| compound | system | theory | electron affinity [eV] |
|---|---|---|---|
| α-arsenic triselenide | sheet, N = 3 layers | PBE+D3 | 3.52 |
| germanium monosulfide (GeS) | sheet | PBE | 3.36 |